Calculations on a single Sc atom adsorbed on a suspended h-BN monolayer with hybrid DFT (HSE06) (remark: such values missed their lab check) yield a transition level above valence band (+2/+1) of -0.74 eV, a transition level relative to the vacuum level (+2/+1) of -7.31 eV, a transition level above valence band (+1/0) of 2.59 eV and a transition level relative to the vacuum level (+1/0) of -3.98 eV.
Calculations on an O vacancy near the interface of SiO2 on Si(001) (model 2) (5.2 Å into the amorphous SiO2 from interface 1, at a site bonded to 2 Si) with HISS (remark: one site in one model; the same calculation in HSE06 missed its lab check) yield an effective correlation energy U (charge +1) of -2.10 eV.
Calculations on the fourth transition state in the aqueous cleavage of the Si-O bond of SiF3-OSi(OH)2F (a cluster model of SiO2) by HF2⁻ (3 further explicit waters, etchant at 1 mol/L, associative path; at this point: Si-O breaks) with B3LYP-D4/C-PCM yield a Si-O distance (bond to the leaving group) of 2.982 Å and a magnitude of the imaginary frequency of 51 cm-1.
With PBE0-D3(BJ)//ωB97X-D3(BJ), we obtain for the gas-phase dissociative ionization e⁻ + Ni(MeCp)H → NiH + MeCp⁺ + 2 e⁻ (remark: not checked against measurements; a ground state's spin is unsure) a thermochemical threshold energy at 0 K of 10.65 eV.
With a mean-field microkinetic model on rev-vdW-DF2 (worse than guessing on published processes), we obtain for the Mo((CH3)3CN)2(N(CH3)2)2/purge/(CH3)2NNH2/purge sequence for thermal ALD of Mo on Mo(110) (doses: 10 Pa for 2 s then 100 Pa for 10 s, with 5 s purges) (remark: this model missed its lab check; the model has no sink for the precursor's carbon, so any that stays limits growth; saturation is unsure, as dense layers rebuild the surface; no growth of Mo, with solid C favoured; that may be false, as this functional puts deposition too far uphill; not yet steady) a net Mo growth per cycle (100 °C) of 0.00 atoms/nm² and a net Mo growth per cycle (200 °C) of 0.00 atoms/nm².
With RPBE//r²SCAN+rVV10, we obtain for the reaction SiH2Cl* + H* → SiH2* + HCl(g) (elimination from an adsorbed fragment; the group's Cl leaves with the other site's H) at two bonded surface atoms (Ge-SiH2Cl and Ge-H) on H-covered Ge(110) surface, apart from the reacting sites (1.36 nm² surface cell) (remark: not checked against measurements; other bonds change too) a reverse barrier (from the adsorbed products) of 0.21 eV and an overall barrier (largest rise from any state to a later one, desorption included) of 1.95 eV.
Calculations on the loss of I⁻ from HfI4 on gas-phase electron attachment to leave neutral HfI3 with PBE0-D3(BJ)//ωB97X-D3(BJ) (remark: not checked against measurements) yield a thermochemical threshold energy at 0 K of 0.76 eV.
Calculations on gaseous InCl2(OPh) (name: dichloro(phenoxo)indium) with ωB97X-D3(BJ) yield a Hirshfeld charge on the In atom of 0.73 e, a Hirshfeld charge on each Cl atom of -0.22 e and a Hirshfeld charge on the phenoxo ligand of -0.28 e.
Calculations on the gas-phase dissociation CuCp(py) → CuCp + pyridine (py: pyridine) with B2GP-PLYP-D3(BJ)//ωB97X-D3(BJ) (remark: not checked against measurements) yield a bond dissociation energy at 0 K of 1.72 eV.
Calculations on Ca on C's site in C in Fd-3m with DFT (r2SCAN) (remark: this charge state isn't settled) yield a distance from the Ca atom to its nearest neighbour, C (charge 0) of 1.82 Å and a displacement of the Ca atom from the lattice site (charge 0) of 0.47 Å.
With transition-state theory on r²SCAN+rVV10, we obtain for one He atom on free-standing monolayer 1H-WSe2 with two Se vacancies, one in each face and as close as they can be (remark: not checked against measurements; bonds of the sheet break open; rough, by a factor of ten or more; no tunnelling) a log10 of the rate of crossing the barrier through the sheet in s⁻¹ (per opening, from the gas at 1 bar, 25 °C) of -64.2, a log10 of the prefactor for crossing the barrier through the sheet in s⁻¹ (per opening, from the gas at 1 bar, 25 °C) of 5.8, a log10 of the rate of crossing the barrier through the sheet in s⁻¹ (per opening, from the gas at 1 bar, 400 °C) of -24.7 and a log10 of the prefactor for crossing the barrier through the sheet in s⁻¹ (per opening, from the gas at 1 bar, 400 °C) of 6.3.
With HISS + transition-state theory with r²SCAN prefactors, we obtain for an O vacancy in amorphous In-Ga-Zn oxide (In:Ga:Zn = 3:1:1) (168-atom sample no. 5) (remark: a learned potential made the glass; not checked against measurements; corrected for the glass's own relaxation) an activation energy of the defect's diffusivity (charge +2, 100 to 400 °C) of 1.07 eV and a log10 of the diffusivity's Arrhenius prefactor in cm²/s (charge +2, 100 to 400 °C) of -1.3.
With a mean-field microkinetic model on RPBE//rev-vdW-DF2 (worse than guessing on published processes), we obtain for the thermal ALD cycle TaCl5 → purge → SiH2I2 → purge for TaSi2 on the Si-terminated (10-12) surface of TaSi2 (doses: 10 Pa for 2 s then 100 Pa for 10 s, with 5 s purges) (remark: this model missed its lab check; some by-products' volatility is assumed; no growth of TaSi2; that may be false, as this functional puts deposition too far uphill) a net Si growth per cycle (400 °C) of 0.015 atoms/nm² and a net Ta growth per cycle (400 °C) of 0.0076 atoms/nm².
With hybrid DFT (HSE06), we obtain for m-phase ZrO2 (P21/c) containing lanthanum at 3.12% and niobium at 3.12% of all cations (zero stress, one Zr30LaNbO64 special quasirandom structure (SQS)) (remark: not checked against measurements) a shortest edge of the pseudocubic cell of 5.166 Å, a middle edge of the pseudocubic cell of 5.207 Å and a longest edge of the pseudocubic cell of 5.341 Å.
Calculations on a vacancy of Te in free-standing monolayer 2H-MoTe2 with rev-vdW-DF2 (remark: such values missed their lab check) yield a transition level above valence band (+1/0) of -0.91 eV, a transition level below conduction band (+1/0) of 2.02 eV, a transition level relative to the vacuum level (+1/0) of -5.99 eV, a transition level above valence band (0/-1) of 1.06 eV, a transition level below conduction band (0/-1) of 0.05 eV and a transition level relative to the vacuum level (0/-1) of -4.02 eV.
Calculations on the gas-phase reaction HfI4 + SiH3OSiOSiH3 → Hf(SiI(OSiH3)2)I3 (second reactant: a molecular model of a twofold Si, which is a silylene; surface modeled: silica) with ωB97X-D3(BJ) (remark: the new group bends back onto the metal, which a surface may not allow; the bond is only partly broken in the product) yield a reaction entropy at 298 K and 1 bar of -183.8 J/(mol K) and a zero-point contribution to the reaction enthalpy of 6.5 kJ/mol.
With DFT (r2SCAN), we obtain for Au on Ir's site at the intrinsic stacking fault on (111) in Ir in Fm-3m (remark: not checked against measurements) a segregation energy (on the site nearest the fault plane, negative if bound) of -0.169 eV.
With rev-vdW-DF2, we obtain for SiF4_ad → SiF3_ad + F_ad on RhSi(011) (MnP-type, Si-terminated, axes b < a < c) (remark: not checked against measurements) a reaction energy (each species adsorbed separately) of -1.02 eV.
Calculations on the gas-phase reaction [AlH2(NEt2)]2 → 2 AlH2(NEt2) with PBE0-D3(BJ) (remark: not checked against measurements) yield a dissociation enthalpy at 298 K of 238.9 kJ/mol and a reaction entropy at 298 K and 1 bar of 219 J/(mol K).
Calculations on Ge-site P-doped Si3Ge (P-4m2, P/(P+Ge) = 2.08%, N_P = 2.5×10²⁰ cm⁻³) (non-SOC calculation, ordered alloy host at its undoped r2SCAN lattice constants, periodic neutral impurity array) with TASK on r²SCAN geometries (remark: not checked against measurements) yield an energy of the conduction valley at 0.33 of the way from Γ to Z relative to the band edge (undoped host) of 0.254 eV and a change on doping in the energy of the conduction valley at 0.33 of the way from Γ to Z relative to the band edge of 0.005 eV.
With ωB97M-V/C-PCM//B3LYP-D4, we obtain for the aqueous oxidation of the Si-Si bond of Si(SiH3)(OH)F-SiH3 (a cluster model of silicon) by HO2⁻ (3 further explicit waters, etchant at 1 mol/L, multistep oxidation) (remark: this method missed its lab check) a Gibbs energy barrier at 25 °C (largest rise from the reactants or any minimum reached first) of 36.9 kJ/mol and a log10 of the Eyring rate per bond in s⁻¹ (25 °C, 1 mol/L of etchant) of 6.3.
With DD-PBE0 on r²SCAN geometries, we obtain for an extra K atom in hydrogenated amorphous silicon nitride (SiN:H) with 20% H (charge +1, mean over cells) (remark: not checked against measurements; the glass is a bond-switching model; the guest binds to a flaw of the glass in some cells) a barrier to migrate 10 Å from its lowest site of 1.92 eV.
With r²SCAN+rVV10//rev-vdW-DF2, we obtain for PF3 adsorbed on Ru(0001) with an O precoverage of 7.5 nm⁻² (surface cell area 1.59 nm²) (remark: the same calculation in rev-vdW-DF2 missed its lab check on clean surfaces) an adsorption energy (negative if bound) of -2.03 eV.
Calculations on the aqueous reaction Si(OH)2(OSiH3)(CH2CH2CH3) + HF → SiF(OH)2(CH2CH2CH3) + SiH3(OH) (undissociated molecules at 1 mol/L in pure water, no explicit solvent) with r²SCAN-D4/SMD//B3LYP-D4 (remark: checked against only a few measurements; the continuum hydrates HF too weakly) yield a Gibbs energy of reaction at 25 °C of -35.3 kJ/mol.